Calculated properties

Q: What does LAK give for LaRh$_2$Ge$_2$ in No. 139 (r2SCAN-relaxed structure)?
A: The ρλ along the a axis at constant λ is 23.1 ×10⁻¹⁶ Ω m², the ρ₀λ product along c (constant mean free path approximation) is 10.9 ×10⁻¹⁶ Ω m² and the constant-mean-free-path ρλ (harmonic mean over the three principal axes) is 16.8 ×10⁻¹⁶ Ω m².

Task: estimate the r²SCAN with spin–orbit coupling result for YAlSi in No. 63 (after r2SCAN structural relaxation, unit cell with a < c < b).
Answer: ρλ along the a axis at constant λ 13.3 ×10⁻¹⁶ Ω m², ρ₀λ product along b (constant mean free path approximation) 34.4 ×10⁻¹⁶ Ω m², ρ₀λ product along c (constant mean free path approximation) 20.4 ×10⁻¹⁶ Ω m² and constant-mean-free-path ρλ (harmonic mean over the three principal axes) 19.5 ×10⁻¹⁶ Ω m²

Q: What does LAK give for CaPtSn in No. 62 (r2SCAN-optimized geometry with lattice parameters b < a < c)?
A: The ρλ along the a axis at constant λ is 32.3 ×10⁻¹⁶ Ω m², the ρ₀λ product along b (constant mean free path approximation) is 16.5 ×10⁻¹⁶ Ω m², the ρ₀λ product along c (constant mean free path approximation) is 17.7 ×10⁻¹⁶ Ω m² and the constant-mean-free-path ρλ (harmonic mean over the three principal axes) is 20.2 ×10⁻¹⁶ Ω m².

Q: What does TASK give for Heusler Ru$_2$NbAl (remark: not checked against measurements; it has a gap in HSE06, so may be no metal)?
A: The ρ₀λ product (constant mean free path approximation) is 398 ×10⁻¹⁶ Ω m².